{"formula": "monoclinic HfO2", "sg": "P2_1/c, monoclinic", "case": "Ir_Hf", "xc": "r2SCAN with HSE06 band edges", "remark": "spin-orbit coupling matters here, and is left out; less sure for a partly filled d or f shell; the host's gap may be too narrow", "double donor level (+1/+2) above E_v [eV]": 1.02, "double donor level (+1/+2) below E_c [eV]": 4.66, "donor level (0/+1) above E_v [eV]": 1.70, "donor level (0/+1) below E_c [eV]": 3.98, "acceptor level (-1/0) above E_v [eV]": 2.60, "acceptor level (-1/0) below E_c [eV]": 3.09}
{"formula": "zinc blende Ge0.5Si0.5", "case": "Au_Ge", "xc": "DD-RSH-CAM", "remark": "spin-orbit coupling matters here, and is left out; less sure for a partly filled d or f shell", "donor level (0/+1) above E_v [eV]": 0.19, "donor level (0/+1) below E_c [eV]": 0.82, "acceptor level (-1/0) above E_v [eV]": 0.50, "acceptor level (-1/0) below E_c [eV]": 0.51}
{"formula": "ordered Hf0.5Zr0.5O2", "sg": "P-1, triclinic", "case": "In_Hf, ordered alloy", "xc": "HSE", "remark": "the host's gap may be too narrow; not checked against measurements", "double donor level (+1/+2) above E_v [eV]": 0.58, "double donor level (+1/+2) below E_c [eV]": 4.87, "transition level (-1/+1) above E_v [eV]": 0.90, "transition level (-1/+1) below E_c [eV]": 4.55}
{"formula": "cubic Dy2O3", "case": "As_i", "xc": "r2SCAN with HSE06 band edges", "remark": "a lower state may be missing; an unsure finite-size correction; the host's gap may be too narrow; 4f levels left out", "transition level (+3/+5) above E_v [eV]": 0.80, "transition level (+3/+5) below E_c [eV]": 4.65, "transition level (+1/+3) above E_v [eV]": 2.77, "transition level (+1/+3) below E_c [eV]": 2.68}
{"formula": "substrate-free 1L black phosphorus (phosphorene) with one adsorbed Pt atom", "xc": "HSE", "remark": "the carrier is lower when delocalised; such values missed their lab check", "acceptor level (-1/0) above E_v [eV]": 1.99, "acceptor level (-1/0) below E_c [eV]": -0.40, "charge-state transition energy E(0/-1) on the absolute vacuum scale [eV]": -3.46}
{"formula": "Sn_Ga defect in a free-standing GaTe monolayer", "xc": "HSE", "remark": "such values missed their lab check", "donor level (0/+1) above E_v [eV]": 1.41, "donor level (0/+1) below E_c [eV]": 0.77, "charge-state transition energy E(+1/0) on the absolute vacuum scale [eV]": -4.32, "acceptor level (-1/0) above E_v [eV]": 1.81, "acceptor level (-1/0) below E_c [eV]": 0.36, "charge-state transition energy E(0/-1) on the absolute vacuum scale [eV]": -3.92}
{"formula": "2H-MoS2", "sg": "P6_3/mmc, hexagonal", "case": "Sr_Mo", "xc": "HSE", "remark": "not converged with the cell's size; a lower state may be missing", "acceptor level (-1/0) above E_v [eV]": 0.07, "acceptor level (-1/0) below E_c [eV]": 1.38}
{"formula": "diamond cubic Si", "sg": "Fd-3m", "case": "As on Si's site next to As on Si's site, in its lowest form at each charge", "xc": "HSEsol", "remark": "the pair may not be bound", "donor level (0/+1) above E_v [eV]": 0.79, "pressure coefficient of the energy separation from the VBM up to the (+1/0) level [meV/GPa]": -5, "d(E_C − E_T)/dp, +1/0 level [meV/GPa]": -12}